First-principles data

With a mean-field microkinetic model on rev-vdW-DF2 (worse than guessing on published processes), we obtain for thermal ALD of molybdenum films on Mo(321) from MoO2Br2, with H2O as the second reactant (doses: 10 Pa for 2 s then 100 Pa for 10 s, with 5 s purges) (remark: this model missed its lab check; every site acts as a step edge in the model; saturation is unsure, as dense layers rebuild the surface; no growth of Mo, with solid MoO2 favoured; that may be false, as this functional puts deposition too far uphill) a net growth per cycle (GPC) of Mo at 100 °C of 0.00 atoms/nm², a net growth per cycle (GPC) of Mo at 200 °C of 0.00 atoms/nm², a net growth per cycle (GPC) of Mo at 300 °C of 0.00 atoms/nm² and a net growth per cycle (GPC) of Mo at 400 °C of 0.00 atoms/nm².